DFT results

C14H11BrN2O4 (P-1) was studied in r2SCAN+rVV10, where its volume per atom equals 9.8 Å3/atom.
HgLiRbTe2 (I-4m2) was studied in HSE06 hybrid DFT, where its calculated minimum direct energy gap equals 1.39 eV, its calculated band gap in the presence of spin-orbit coupling equals 1.16 eV and its calculated min. direct gap (incl. SOC) equals 1.16 eV.